Q: What does PBEsol give for ordered In0.5Ga0.375Al0.125P (P-4m2)?
A: The E_f is -0.31 eV atom⁻¹.

Q: What does r2SCAN give for Mg2YIr2 (I4/mmm) (on the lattice of Mg2YFe2)?
A: The N(E) within ~0.2 eV of EF is 0.400 states/eV per atom.